Computed values

* SiO2 on diamond(111), Si atom (bonded to 4 O at 1.60 to 1.62 Å; 4.4 Å into the amorphous SiO2 from the interface) in a stack: DFT-HSE06 (remark: one small model of the interface) intrinsic-atomic-orbital (IAO) charge of Si (ground state) 1.85 e
* Hf0.5Zr0.5O2/SiO2 on Si(001), Si atom (bonded to 4 O at 1.60 to 1.68 Å; 2.2 Å from the defect's centre; 1.0 Å into the amorphous SiO2 from the SiO2/Hf0.5Zr0.5O2 interface nearest the channel's lower face) at interstitial H (charge +1; 1.0 Å into the amorphous Hf0.5Zr0.5O2 from the SiO2/Hf0.5Zr0.5O2 interface nearest the channel's lower face) in a stack: DFT-HSE06 (remark: one small model of the interface) intrinsic-atomic-orbital (IAO) charge of Si (ground state) 1.79 e
* 4H-SiC substrate with its polar faces covered by nitrided SiO2, Si atom (bonded to 4 C at 1.79 to 1.96 Å; 1.8 Å from the defect's centre; 1.4 Å into the 4H-SiC from the interface at the C face (000-1) of 4H-SiC) at a C dangling bond (backed by three Si) (charge -1; 0.9 Å into the 4H-SiC from the interface at the C face (000-1) of 4H-SiC) in a stack: DFT-HSE06 (remark: one small model of the interface) intrinsic-atomic-orbital (IAO) charge of Si (ground state) 1.04 e